Calculated properties

GaN in the flat-layer P6_3/mmc-type hexagonal structure (planarity imposed), with Ca on 8.33% and Si on 8.33% of cation sites, in-plane cell vectors of the wurtzite phase's (0001) plane scaled by -2% biaxial strain, one special quasi-random Ga40Ca4Si4N48 cell by PBEsol (remark: not checked against measurements) => cell parameter a 3.142 Å, unit-cell edge c 5.589 Å
clean Si(001)-2×1, strained by +3.0% in its plane, reaction In (second layer) + Si (top layer) → In (top layer) + Si (second layer) (direct exchange between the top two layers; the two bonded atoms swap places directly, with no adatom or vacancy to help), 2.51 nm² cell by rev-vdW-DF2//r2SCAN+rVV10 (remark: not checked against measurements; a bare dimer is flat rather than buckled in some state; its electronic state is in doubt; on this stretched face a flat dimer may be lower) => E_rxn -0.69 eV
amorphous InGaO_x (In/Ga = 3/1), O atom (bonded to 2 In and 1 Ga at 1.85 to 2.25 Å), pristine, quenched model 5 by HSE06 on r2SCAN geometries (remark: such values missed their lab check; a learned potential made the glass) => ¹⁷O C_Q 5.11 MHz
rhombohedral LaAlO3 [R-3c], N on O's site, net spin 0 μB at charge +3 and 1 μB at charge +2, in a metastable form at charge +2 by r2SCAN (remark: it has rearranged away from the named sites; one charge is never the lowest (negative U); from an extrapolated curve; such values missed their lab check) => E_rel (q = +3, from the q = +2 geometry) 1.57 eV, E_rel (q = +2, from the q = +3 geometry) 4.16 eV
rhombohedral LN [R3c], silver at the lithium position by HSE06 => r_min(Ag–O), charge state q = +4 1.97 Å, magnitude of the Ag displacement from its lattice site for defect charge +4 0.24 Å, r_min(Ag–O), charge state q = +3 2.00 Å, magnitude of the Ag displacement from its lattice site for defect charge +3 0.18 Å, r_min(Ag–O), charge state q = +2 2.14 Å, magnitude of the Ag displacement from its lattice site for defect charge +2 0.11 Å
non-crystalline Ga2O3, pristine structure by r2SCAN (remark: such values missed their lab check; a learned potential made the glass) => mean ¹⁷O QCC magnitude (C_Q, average of 8 quenched configurations) 5.13 MHz, ¹⁷O NMR quadrupolar coupling C_Q (mean absolute value, minimum over 8 melt-quench models) 4.98 MHz, upper end of the range of mean ¹⁷O C_Q magnitudes across 8 quenched samples 5.27 MHz, sample-to-sample 1σ of the mean ¹⁷O quadrupolar coupling strength C_Q, 8 quenched samples 0.09 MHz, average magnitude of the ⁷¹Ga quadrupole coupling constant C_Q, mean of 8 quenched samples 16.6 MHz, mean size of the quadrupole coupling C_Q of ⁷¹Ga, lowest of 8 quenched samples 16.0 MHz
Mo(N(CH3)2)4 adsorbed on Mo(321) precovered with 3.0 N(CH3)2 per nm², 1.67 nm² cell by RPBE//rev-vdW-DF2 (remark: the same calculation in rev-vdW-DF2 missed its lab check on clean surfaces) => chemisorption or physisorption energy (negative if bound) 2.94 eV
rhombohedral barium titanium oxide, molybdenum at the titanium position by HSE06 => r_min(Mo–O), charge state q = +2 1.84 Å, magnitude of the Mo displacement from its lattice site for defect charge +2 0.15 Å, r_min(Mo–O), charge state q = +1 1.85 Å, magnitude of the Mo displacement from its lattice site for defect charge +1 0.14 Å, r_min(Mo–O), charge state q = 0 1.96 Å, magnitude of the Mo displacement from its lattice site for defect charge 0 0.15 Å
elementary step SiH4* → SiH3* + H* on the Cl-precovered (8.9 per nm²) Si-terminated IrSi(011) surface, axes b < a < c, 1.57 nm² of surface per periodic cell by rev-vdW-DF2 (remark: not checked against measurements) => reaction energy relative to isolated adsorbed species, without coadsorbate interactions -1.58 eV
trivalent Si (one dangling bond, neighbors Ge, O and Si) near the interface between SiO2 and (001)-oriented Si0.5Ge0.5 epitaxially strained to Si, 0.7 Å into the Si0.5Ge0.5 from interface 2, total charge 0, reaction: Si-H + H2O → Si-OH + H2 by HSE06 (remark: one path at one site in one model; the bonds that change differ from those named; an end point may not be fully relaxed; not checked against measurements) => activation barrier in the forward direction 1.63 eV, activation energy for the reverse reaction, Ea,r 1.48 eV, reaction energy ΔEr (EFS − EIS) 0.16 eV
amorphous Ga-Zn oxide (Ga:Zn = 1:2), O atom (bonded to 4 Zn; 3.01 Å from the defect) at an O vacancy with one H 3.9 Å away (charge -1; as H on metal; the missing O was bonded to 4 Zn; the metals nearest to the vacant site are Zn at 1.6 Å, Zn at 1.8 Å, Zn at 1.9 Å, Zn at 2.1 Å and Zn at 2.9 Å) by LAK on r2SCAN geometries (remark: such values missed their lab check; a learned potential made the glass; it may ionize in a larger cell; metals trap two of the electrons, and in HSE06 such forms are almost never as stable as charge +1) => ¹⁷O C_Q -2.44 MHz
protonolysis reaction BBr3(g) + (CH3)2NNH2(g) → BBr2NHN(CH3)2(g) + HBr(g) by ωB97M-V//ωB97X-D3(BJ) => enthalpy of reaction at 298 K -75.5 kJ/mol, ΔGr at 1 bar and 100 °C -66.8 kJ/mol, ΔGr at 1 bar and 200 °C -63.8 kJ/mol, ΔGr at 1 bar and 300 °C -60.8 kJ/mol, ΔGr at 1 bar and 400 °C -57.8 kJ/mol